{"compound": "O segregant at the Ti-terminated Mo(110)/TiN(111) coincidence interface", "system": "ground-state interstitial site, one solute per 0.98 nm² of interface, 14:13 surface-cell match, rotation angle 0.8°, TiN under 0.2% and -2.7% in-plane strain", "method": "r²SCAN", "remark": "not checked against measurements; an idealized interface, with no sites tried inside the TiN", "ΔE_seg from a bulk Mo interstitial site (negative = attractive) [eV]": -3.33}
{"compound": "carbon at the Σ11 (332)[1-10] symmetric tilt boundary of body-centered cubic Mo", "system": "solute at the most compressed Mo site of the GB, 1 atom per 0.93 nm²", "method": "r²SCAN", "remark": "this method missed its lab check; the solute relaxes over 1 Å off that site", "ΔE_seg from a bulk Mo interstitial site (negative = attractive) [eV]": -0.15}